Computed values

According to DLPNO-CCSD(T)/CBS//B3LYP-D4 plus ωB97M-V/SMD solvation with no outer waters, the formation of [Pd(NO3)2(H2O)2] from [Pd(NO3)(H2O)3]⁺ and NO3⁻ in aqueous solution with loss of H2O (ligand, in any protonation state: nitrate) (remark: the same calculation in ωB97M-V/SMD missed its lab check; the method's mean absolute error on like measurements is 9.5 log units) has a common logarithm of the equilibrium binding constant at 25 °C of 2.6. At the rev-vdW-DF2 level, an ordered monolayer of the carboxylic acid C13H26O2 (R-COOH → RCOO* + H*, R = dodecyl, H* on a surface anion) on adsorbate-free β-phase Ga2O3(010) (2.91 molecules per nm², 2 per cell) (remark: this kind of calculation missed its lab check; such tilts were far too large) shows an average chain tilt angle with respect to the surface normal of 59 degrees. According to r2SCAN, Cr-doped Σ13 (510)[001] symmetric tilt grain boundary in bcc Mo (substituting on the most compressed Mo site, one solute atom per 0.76 nm²) (remark: this method missed its lab check) has a segregation energy relative to a substitutional site in bulk Mo (negative = favorable segregation) of -0.39 eV. According to binary-encounter-Bethe (BEB) theory on Hartree-Fock orbitals with an ωB97M-V threshold, gaseous Y(iPr)Cl2 (name: dichloro(isopropyl)yttrium) (remark: not checked against measurements) has a kiz (Maxwellian, Te = 2 eV) of 5.5e-16 m³/s, a kiz (Maxwellian, Te = 3 eV) of 4.2e-15 m³/s, a kiz (Maxwellian, Te = 5 eV) of 2.6e-14 m³/s and a kiz (Maxwellian, Te = 10 eV) of 1.3e-13 m³/s. At the r²SCAN molecular dynamics level, a recoiling In atom in InGaAs2 (CuAu-ordered zinc blende structure, bonded to 4 As, 144-atom cell at 0 K, kicked about 3° off [-1-1-1], 67° from pointing at a bonded neighbour, on a line that passes 2.1 Å from the As atom 4.3 Å ahead, one trajectory after a recoil of 9.09 eV) (remark: may be off, as a trajectory didn't conserve energy well) shows a ΔE_pot at 8.04 fs (relative to the pristine crystal) of 0.31 eV, a ΔE_pot at 10.99 fs (relative to the pristine crystal) of 0.51 eV, a ΔE_pot at 16.99 fs (relative to the pristine crystal) of 0.95 eV, a ΔE_pot at 23.17 fs (relative to the pristine crystal) of 1.36 eV, a ΔE_pot at 32.79 fs (relative to the pristine crystal) of 1.91 eV and a ΔE_pot at 49.94 fs (relative to the pristine crystal) of 2.92 eV. According to harmonic transition-state theory on rev-vdW-DF2, adsorbed Si(CH3)2(CHCH2) splitting into adsorbed Si(CH3)2 and CH2CH on θ-CuAl2(101) (Al/Cu-terminated) (remark: this method missed its lab check on barriers) has a decadic logarithm of the forward rate coefficient in s⁻¹ at 200 °C of 8.7, a decadic logarithm of the forward rate coefficient in s⁻¹ at 300 °C of 9.6, a decadic logarithm of the forward rate coefficient in s⁻¹ at 400 °C of 10.2 and a 300 °C reverse rate constant per site at unit coverages, log10(k/s⁻¹) of 9.7. According to DLPNO-CCSD(T)/CBS//B3LYP-D4 plus ωB97M-V/SMD solvation, Si-Si scission by F⁻(aq) (Si model cluster: SiH2F-SiH3) (3 further explicit waters, etchant at 1 mol/L, associative path) (remark: this method missed its lab check; the change with temperature is unreliable; rough, as its top isn't a saddle) has a log10(k_Eyring/s⁻¹) per bond at 80 °C with 1 mol/L etchant of 1.9. At the transition-state theory on r²SCAN+rVV10 with RPBE's prefactor level, a single Ti adatom at a B step (with a triangular microfacet) of Co(0001) (remark: this method missed its lab check on barriers; the search for paths was incomplete) shows a terrace diffusion hop rate per path at 25 °C of 2.9e+10 s⁻¹ and a terrace diffusion hop rate per path at 100 °C of 7.2e+10 s⁻¹. According to PBEsol on HSE06 geometries, a strontium-on-hafnium substitution complexed with a titanium-on-hafnium substitution in monoclinic HfO2 (charge -1, spin 1/2, about C1 symmetry, nucleus: O with 1 O at 2.12 Å and 3 Hf at 2.13 to 2.20 Å, with the most spin) (remark: this charge is never the stable one) has a ¹⁷O A_iso of -48.4 MHz, a ¹⁷O anisotropic hfi parameter (A∥ − a)/2 of -80.3 MHz, a nuclear quadrupole coupling constant of ¹⁷O of -6.99 MHz and a site spin magnetisation (Voronoi-cell integration) of 0.505 electrons. According to r²SCAN on HSE06 geometries, a germanium-on-silicon substitution complexed with a phosphorus-on-silicon substitution in β-Si3N4 (charge 0, spin 1/2, about C1 symmetry, nucleus: N with 2 Si at 1.70 to 1.71 Å and 1 Ge at 1.86 Å, 1.86 Å from the atom with the most spin) (remark: this charge is never the stable one) has a ¹⁴N quadrupole coupling constant e²qQ/h of -2.45 MHz and a site spin magnetisation (Voronoi-cell integration) of 0.031 electrons. According to PBEsol ΔSCF on r²SCAN+rVV10 geometries, a C atom (bonded to 3 C) of intact adsorbed (1,5-cyclooctadiene)(ethylcyclopentadienyl)iridium on bare Ir(111) (coverage 0.63 per nm²) (remark: not checked against measurements; partly dissociated, with a bond stretched by over 18%; a charge-transfer final state, so the main line may lie higher) has a core-level C 1s binding-energy shift (relative to C bonded to 3 C and Ir in gaseous Ir(EtCp)(cod), after adding the adsorbate-free surface's work function) of -1.22 eV. At the r²SCAN with semicore states level, an O atom (bonded to 2 In and 2 Zn at 1.94 to 2.17 Å) in amorphous In-Zn-O with In:Zn = 1:1 (defect-free, quenched sample 6) (remark: such values missed their lab check; a learned potential made the glass) shows a ¹⁷O NMR quadrupolar coupling parameter C_Q of 3.19 MHz. According to HSE06, an aluminum-on-lanthanum substitution in A-type La2O3 (with the pure elements as reservoirs) (remark: a hybrid suits this metal reservoir poorly; not checked against measurements) has a formation energy (EF = Eg/2) of 1.90 eV, a preferred defect charge q with the electron chemical potential at mid-gap of 0.00 e, a defect formation energy ΔHD,q (q = +3, EF = EV) of -0.76 eV, a defect formation energy ΔHD,q (q = +2, EF = EV) of -0.26 eV, a defect formation energy ΔHD,q (q = 0, EF = EV) of 1.90 eV and a defect formation energy ΔHD,q (q = -1, EF = EV) of 6.71 eV. According to LAK on r²SCAN geometries, a Ga atom (neighbours O at 1.83, 1.86 and 1.87 Å; H at 1.57 Å; nearest metal Ga at 2.98 Å; 1.57 Å from the defect) at an O vacancy holding one H (charge -1; as H on metal; the missing O was bonded to 2 Ga and 1 Zn; nearest metals Ga at 1.7 Å, Zn at 2.0 Å, Ga at 2.5 Å, Zn at 3.0 Å and Ga at 3.1 Å) in amorphous Ga-Zn-O with Ga:Zn = 2:1 (remark: such values missed their lab check; a learned potential made the glass; metals trap two of the electrons) has a ⁷¹Ga NMR quadrupolar coupling parameter C_Q of 15.7 MHz and an electric-field-gradient (EFG) asymmetry η of 0.63. At the transition-state theory on r²SCAN+rVV10 level, the reaction SiH2Cl2(g) + NH2* → NH(SiH2Cl)* + HCl(g) (exchange with a surface group; the two bonds swap partners) at a surface Ga atom on otherwise clean (10-10)-oriented GaN surface (a neighbouring N bears H, 1.32 nm² cell) (remark: not checked against measurements; a barrierless path may exist; a lower path may exist; the products lie above the transition state) shows a decadic logarithm of the rate per available site in 1/s, from the gas phase over the barrier, at 1 Torr and 1100 °C of 4.3, a lg(k/s⁻¹), intermediate → TS, at 700 °C of 6.6, a lg(k/s⁻¹), intermediate → TS, at 900 °C of 7.9 and a lg(k/s⁻¹), intermediate → TS, at 1100 °C of 8.9. According to rev-vdW-DF2, GaSe, 4 layers, AbbA CaaC BccB CbbC stacking order (sites lettered from the bottom, anions in capitals) (remark: not checked against measurements) has an E_VBM − E_vac (top side) of -5.415 eV and an E_CBM − E_vac (top side) of -4.384 eV. At the r²SCAN+rVV10 level, an In dangling bond (backed by two P and one O) near the interface of Al2O3 on In-terminated InP(001) (0.4 Å into the InP from interface 2, the lower cation-terminated (001) face of InP against Al2O3, total charge 0, reaction: In• + HCl → In-Cl + H) (remark: one path at one site in one model; the released atom ends up bonded, not free; may include a change elsewhere in the stack; not checked against measurements) shows an energy of the initial state with respect to the neutral dangling bond plus free HCl of -0.08 eV, an energy of the transition state with respect to the neutral dangling bond plus free HCl of 0.12 eV and a relative energy of the final state (zero: separated neutral dangling bond and HCl gas molecule) of -1.50 eV. At the HSE06-D3(BJ)//r²SCAN+rVV10 level, the etch step (*P)2(*PH)GaCl → the surface without it + GaCl(g) (GaCl leaving; once the site has reacted with 1 HCl) on clean GaP(110) slab (1.25 nm² cell) (remark: not checked against measurements; it's only for a move to another site) shows an E_rxn to the adsorbed product state of 2.10 eV. At the r²SCAN+rVV10 level, a bilayer of PtSSe (S-Pt-Se from the bottom) on PtSe2 with its upper layer shifted 5/12 of the cell's long diagonal from AbC CbA stacking (sites lettered from the bottom, anions in capitals, strained to a common lattice, AbC AcB is at 1/3) (remark: not checked against measurements) shows an energy referenced to the AbC AcB stacking order of 12.95 meV per unit cell, an interlayer separation measured between the facing planes of atoms of 2.995 angstrom and a potential step (top vacuum minus bottom vacuum) of 587.7 mV. At the PBEsol level, the band of the O-H stretch of weakly hydrogen-bonded OH bonded to Si (the higher in wavenumber of 2 such; 2 modes per cell) at the reacting site before the step O-H* + HfCp(NMe2)3 → O-Hf(NMe2)3* + CpH on hydroxylated α-cristobalite SiO2(101) (single silanols, 4.9 OH/nm²) (1.6 nm² cell) (remark: such values missed their lab check in r2SCAN+rVV10) shows an intensity-weighted harmonic frequency ΣI_iω_i/ΣI_i of 3588 cm-1. At the r²SCAN+rVV10 level, atomic oxygen (one atom) on free-standing pristine ML 1H-WSe2 (remark: r2SCAN+rVV10 missed the one such barrier measured; the highest hop lies on one face, not in the crossing) shows a transition-state energy for permeation relative to the free atom of -0.75 eV and an ETS for penetration relative to ½ O2 of 2.05 eV. At the PBE0-D3(BJ) on r²SCAN+rVV10 geometries level, one H2 molecule in non-crystalline GeSe2 (remark: not checked against measurements; a learned potential made the glass) shows an insertion energy at the most favorable site (from the gas phase, negative when bound, median across 5 cells) of -0.16 eV. According to r2SCAN, an O vacancy with 2 H atoms added near the interface between Al2O3 and GaN(0001) (4.8 Å into the amorphous Al2O3 from interface 1, the Ga face, (0001), of GaN against Al2O3) (remark: one site in one model; a lower state of another sort isn't counted; a lower structure may be missing; the passivant doesn't stay bonded at the defect; a nearby site is lower; includes a wider rearrangement of the stack; not checked against measurements) has a binding energy (positive if bound) relative to 2 separate atoms of interstitial H 5.1 Å into the amorphous Al2O3 (Fermi level at the VBM of GaN) of -2.51 eV. At the HSE06 ΔSCF on r²SCAN geometries level, an In atom (with a share of the trapped electrons; neighbours O at 2.08, 2.10, 2.14 and 2.25 Å; nearest metal In at 2.84 Å; 4.87 Å from the defect) at interstitial H (charge -1; as a hydroxyl; nearest metals In at 2.5 Å, In at 2.5 Å, Zn at 2.5 Å, In at 2.6 Å and In at 2.7 Å) in amorphous In-Ga-Zn oxide (In:Ga:Zn = 5:1:3) (remark: not checked against measurements; a learned potential made the glass; it may ionize in a larger cell; metals trap two of the electrons, and in HSE06 such forms are almost never as stable as charge +1; includes a lasting rearrangement of the glass; without the cell's charged background, about 0.2 eV higher per unit of positive charge) shows a XPS chemical shift ΔEb of the In 3d level relative to its mean in the defect-free film of -0.92 eV.